Computed values

* 4H-SiC, B incorporated on the Si sublattice adjacent to F in an interstitial position (B<sub>Si</sub>–F<sub>i</sub>), 4H polytype, charge -1, spin 1/2, on the quasi-cubic site of Si, about C1 symmetry, nucleus: Si with 4 C at 1.83 to 1.91 Å, 1.83 Å from the atom with the most spin: hybrid DFT (HSE06) (remark: this charge is never the stable one; the isotropic part lacks core polarization) eigenvalue of A(²⁹Si) closest to zero -23.6 MHz, ²⁹Si principal hyperfine coupling constant (intermediate in magnitude) -24.3 MHz, ²⁹Si principal hyperfine coupling constant of largest magnitude -26.7 MHz